DFT results

HgZnTe2 (space group #156); DFT-PBE; cell length a: 4.536 angstrom; cell parameter along the c axis: 22.33 angstrom
LiSbBr4 (space group #166); PBE+D3(BJ); cell length a: 4.104 angstrom; cell parameter along the c axis: 32.59 angstrom
GaVC2 (space group #160); DFT-PBEsol; cell length a: 3.286 angstrom; cell parameter along the c axis: 15.51 angstrom; crystal density: 4.970 g cm⁻³; average nearest-neighbour interatomic distance: 1.905 angstrom; shortest interatomic contact: 1.811 angstrom
CdZn2S3 (space group #146), mercury substituting for zinc (site 2 of 2), site fraction 1/8; DFT-PBE; cell length a: 6.893 angstrom; cell parameter along the c axis: 19.70 angstrom; mean distance between the dopant and its 4 nearest neighbours: 2.558 angstrom; per-atom volume change ΔV/V0: 2.507 %
Hf3ZrO8 (space group #25), tantalum substituting for hafnium (site 2 of 2), site fraction 1/6; DFT-PBE; cell length a: 3.596 angstrom; unit-cell parameter b: 7.205 angstrom; cell parameter along the c axis: 5.229 angstrom; mean distance between the dopant and its 4 nearest neighbours: 2.008 angstrom; per-atom volume change ΔV/V0: -0.145 %
GeBi2Se2Te2 (space group #160); rev-vdW-DF2; cell length a: 4.225 angstrom; cell parameter along the c axis: 40.42 angstrom
CdZnTe2 (space group #160); DFT-PBEsol; cell length a: 4.438 angstrom; cell parameter along the c axis: 21.84 angstrom; crystal density: 5.791 g cm⁻³; average nearest-neighbour interatomic distance: 2.677 angstrom; average nearest-neighbor distance around Te (CN = 4): 2.724 angstrom
RhCu2Al2 (space group R3m), Si substituting for Al (next to 6 Al, 3 Cu and 3 Rh), 7.14% Si; DFT-r2SCAN; cell length a: 2.753 angstrom; cell parameter along the c axis: 30.45 angstrom; mean distance between the dopant and its 12 nearest neighbours: 2.633 angstrom; per-atom volume change ΔV/V0: -0.226 %
HfSi2N4 (space group #6), gallium substituting for silicon (site 4 of 4), 25% Ga-doped; DFT (LDA); cell length a: 7.688 angstrom; unit-cell parameter b: 3.046 angstrom; cell parameter along the c axis: 7.671 angstrom; mean distance between the dopant and its 4 nearest neighbours: 1.918 angstrom; per-atom volume change ΔV/V0: 2.344 %
MgPb7S8 (space group #10); DFT-PBEsol; cell length a: 7.150 angstrom; unit-cell parameter b: 4.107 angstrom; cell parameter along the c axis: 13.65 angstrom; conventional unit cell angle β: 100.3 °
wurtzite AlN (space group P63mc); DFT (LDA); cell length a: 3.095 angstrom; cell parameter along the c axis: 4.953 angstrom; crystal density: 3.313 g cm⁻³; average nearest-neighbour interatomic distance: 1.880 angstrom; shortest interatomic contact: 1.880 angstrom [measured: a = 3.112, c = 4.982 Å (300 K), density = 3.26 g/cm³ (point group 6mm)]
PtNiGe2 (space group #11); DFT-PBEsol; cell length a: 5.438 angstrom; unit-cell parameter b: 3.606 angstrom; cell parameter along the c axis: 5.996 angstrom; crystal density: 11.27 g cm⁻³; average nearest-neighbour interatomic distance: 2.390 angstrom; conventional unit cell angle β: 90.11 °
Ga4PAs3 (space group #38), biaxially strained by -1.5% in the (001) plane; DFT-PBEsol; cell length a: 3.905 angstrom; unit-cell parameter b: 7.806 angstrom; cell parameter along the c axis: 11.34 angstrom
Ga7AlP8 (space group P3m1); DFT-PBEsol; cell length a: 3.835 angstrom; cell parameter along the c axis: 25.28 angstrom
zircon-type ZrSiO4; DFT-PBEsol; cell length a: 6.618 angstrom; cell parameter along the c axis: 5.986 angstrom; crystal density: 4.644 g cm⁻³; average nearest-neighbour interatomic distance: 1.715 angstrom; average nearest-neighbor distance around Si (CN = 4): 1.633 angstrom [measured: a = 6.607 Å (zircon, X-ray diffraction), density = 4670 kg/m³ (zircon)]
Ga3AlN3As (space group #156), carbon substituting for nitrogen (site 3 of 3), site fraction 1/12; DFT-PBE; cell length a: 3.366 angstrom; cell parameter along the c axis: 11.49 angstrom; mean distance between the dopant and its 4 nearest neighbours: 1.981 angstrom; per-atom volume change ΔV/V0: -0.404 %
Si3C (space group #160); DFT-PBEsol; cell length a: 3.306 angstrom; cell parameter along the c axis: 17.98 angstrom; crystal density: 2.817 g cm⁻³; average nearest-neighbour interatomic distance: 2.012 angstrom; shortest interatomic contact: 1.905 angstrom
BaSrTi2O6 (BST 50/50) (space group #38), nickel substituting for titanium, site fraction 1/8; DFT-r2SCAN; cell length a: 3.931 angstrom; unit-cell parameter b: 7.897 angstrom; cell parameter along the c axis: 7.903 angstrom; mean distance between the dopant and its 6 nearest neighbours: 1.928 angstrom; per-atom volume change ΔV/V0: -1.490 %
Ge3Si13 (space group #160), carbon substituting for germanium (site 3 of 3), site fraction 1/6; DFT-r2SCAN; cell length a: 7.653 angstrom; cell parameter along the c axis: 18.72 angstrom; mean distance between the dopant and its 4 nearest neighbours: 2.063 angstrom; per-atom volume change ΔV/V0: -3.779 %
MgZnO2 (space group #156); DFT-PBE; cell length a: 3.298 angstrom; cell parameter along the c axis: 5.203 angstrom
InGaSb2 (space group #8); DFT (LDA); cell length a: 14.65 angstrom; unit-cell parameter b: 4.422 angstrom; cell parameter along the c axis: 12.55 angstrom; conventional unit cell angle β: 115.2 °
TaSiC2 (space group #186), nitrogen substituting for carbon (next to 1 Si and 3 Ta), site fraction 1/16; DFT-PBE; cell length a: 3.203 angstrom; cell parameter along the c axis: 11.13 angstrom; mean distance between the dopant and its 4 nearest neighbours: 1.992 angstrom; per-atom volume change ΔV/V0: -0.576 %
Pt3TeSe5 (space group P3m1), P substituting for Se (site 3 of 5), 1 in 20; PBE+D3(BJ); cell length a: 3.815 angstrom; cell parameter along the c axis: 14.48 angstrom; mean distance between the dopant and its 3 nearest neighbours: 2.436 angstrom; per-atom volume change ΔV/V0: -0.833 %
chalcopyrite AgInS2 (space group I-42d), Zn substituting for Ag, 1 in 8; DFT-r2SCAN; cell length a: 5.848 angstrom; cell parameter along the c axis: 11.47 angstrom; mean distance between the dopant and its 4 nearest neighbours: 2.388 angstrom; per-atom volume change ΔV/V0: -0.266 %
Al2PSb (space group R3m); DFT-r2SCAN; cell length a: 4.113 angstrom; cell parameter along the c axis: 20.27 angstrom; crystal density: 3.467 g cm⁻³; average nearest-neighbour interatomic distance: 2.452 angstrom; shortest interatomic contact: 2.372 angstrom
HfTaSe4 (space group #164), niobium substituting for tantalum, site fraction 1/4; rev-vdW-DF2; cell length a: 3.606 angstrom; cell parameter along the c axis: 12.37 angstrom; mean distance between the dopant and its 6 nearest neighbours: 2.638 angstrom; per-atom volume change ΔV/V0: -0.025 %
GaAl3N4 (space group #6); DFT-PBEsol; cell length a: 5.043 angstrom; unit-cell parameter b: 3.130 angstrom; cell parameter along the c axis: 5.417 angstrom
hexagonal lanthanum(III) oxide (space group #164), phosphorus substituting for oxygen (6-fold site), biaxial ε∥ = +1.5% on (0001), doping level 1/18; DFT-PBEsol; cell length a: 3.963 angstrom; cell parameter along the c axis: 6.151 angstrom; mean distance between the dopant and its 6 nearest neighbours: 2.910 angstrom; per-atom volume change ΔV/V0: 3.541 %
cubic SrTiO3 (space group Pm-3m), Y substituting for Sr, 1 in 8; DFT-PBEsol; cell length a: 3.888 angstrom; mean distance between the dopant and its 12 nearest neighbours: 2.670 angstrom; per-atom volume change ΔV/V0: -0.592 %
HfTiS2Se2 (space group #156); r2SCAN+D3(BJ); cell length a: 3.595 angstrom; cell parameter along the c axis: 11.87 angstrom
In2Al3N5 (space group #166); DFT-PBE; cell length a: 3.057 angstrom; cell parameter along the c axis: 38.00 angstrom
Zn4S3Se (space group P3m1); DFT (LDA); cell length a: 3.786 angstrom; cell parameter along the c axis: 12.42 angstrom